Gd₃Ir₇B₂ in R3̄m
functional: r²SCAN
B0: 220 GPa

Na₂Se₂O₇ in P1̄
functional: r²SCAN
DOS effective mass of electrons mde: 0.64 m0
m*_DOS,h: 7.83 m0
minimum energy separation to the next conduction band for states near the CBM: 1.02 eV
minimum directional electron effective mass: 0.59 m0
largest principal value of the conduction-band effective mass tensor: 0.71 m0
energy separation between the CBM and the opposite-spin conduction band edge: 0.00 eV

NbPS in Immm
functional: r²SCAN
minimum over directions of the r2SCAN phonon-limited resistivity ρ at 300 K: 75.21 μΩ·cm

Ca₄MgPb₃ in Im3̄m
functional: r²SCAN
cell volume per atom: 29.9 Å^3/atom

chalcostibite CuSbS₂, temperature: 600, carriers: electrons, doping: 19
functional: AMSET, without screening, in r2SCAN with spin-orbit coupling
electron mobility at 600 K (AMSET): 16 cm2/V·s
AMSET-predicted Seebeck coefficient α at 600 K for 10¹⁹ cm⁻³ electron doping: -505 μV/K
peak n-type thermoelectric power factor S²σ at 600 K from AMSET: 33.7 μW/(cm K²)

BaPtSi in P2₁3, (100) face
functional: r²SCAN
specific surface energy: 1.05 J m⁻²

AgBi₃ in Imm2
functional: r²SCAN
rms group velocity of electrons at the Fermi energy: 9.27 10⁵ m/s
plasma frequency along the a axis: 7.07 eV
plasma frequency along the b axis: 4.85 eV
c-axis plasma frequency: 5.42 eV

Y2CoIn8 in P4/mmm
functional: r²SCAN
rms group velocity of electrons at the Fermi energy: 6.00 10⁵ m/s
plasma frequency along the a axis: 4.46 eV
plasma frequency along the b axis: 4.46 eV
c-axis plasma frequency: 2.82 eV